Calculated properties

rVV10 gives a sheet of TcCl3 in C2/m (3 layers) a WF of 5.55 eV.
HSE12s predicts that the (001) surface of TaIrSi in Pnma (7.3 Å film) has a WF of 4.72 eV.
r2SCAN predicts that V₅MoMn₄(101) surface in P4/mmm, No. 123 (5.6 Å thin film) has a WF of 4.00 eV.
PBEsol gives the (110) surface of HfZr4C4N in I4/mmm (9.3 Å film) a WF of 3.63 eV.
PBEsol predicts that CoCuSn₄(11-20) surface in R-3m, No. 166 (8.8 Å thin film) has a WF of 4.33 eV.
r2SCAN gives La₂Cu₃Al(10-10) surface in P6₃/mmc, No. 194 (4.8 Å thin film) a WF of 2.38 eV.
rev-vdW-DF2 gives BaPb₃(0001) surface in R-3m, No. 166 (14.3 Å thin film) a WF of 3.44 eV.
PBEsol gives FePtCu₂(110) surface in P4mm, No. 99 (7.6 Å thin film) a WF of 4.98 eV.
vdW-DF2 gives PtAu₂(11-20) surface in P-3m1, No. 164 (5.7 Å thin film) a WF of 5.14 eV.
PBEsol predicts that a thin (001)-oriented layer of ScAs (thickness ≈ 14 Å, Lu substituted for the outermost Sc) has a WF of 4.16 eV.
vdW-DF3-opt2 predicts that a thin (11-20)-oriented layer of Ba₆Pd₂Zn (approximately 8 Å thick, indexed in the ordered unit cell, with Sr on the outermost Ba sites) has a WF of 2.63 eV.
PBEsol gives the (101) surface of SrRuGa in P4/nmm (15.1 Å film) a WF of 3.80 eV.
BEEF-vdW predicts that NiAuIn₄(101) surface in P4/mmm, No. 123 (14.6 Å thin film) has a WF of 4.23 eV.
r2SCAN gives IrCo₂NiGa₄(11-20) surface in R-3m, No. 166 (6.2 Å thin film) a WF of 4.84 eV.
r2SCAN+rVV10 predicts that TiTaW₂(010) surface in Imm2, No. 44 (4.5 Å thin film) has a WF of 4.67 eV.
r2SCAN+rVV10 predicts that chlorine on the sulfur site in a sheet of ZrS₂ (1 out of 24) (remark: doubtful) has a WF of 5.15 eV.